[DFT-r2SCAN] N on O's site with added H near the interface of amorphous HfO2 on amorphous In2O3, 5.5 Å into the amorphous In2O3 from interface 1 (remark: one site in one model; one charge is only metastable; the glass itself may hold the carrier; the passivant doesn't stay bonded at the defect; includes a wider rearrangement of the stack; an unsure charge correction; its depth differs with its charge; the same calculation in HSE06 missed its lab check): transition level above valence band of amorphous In2O3 (+6/0) = 1.66 eV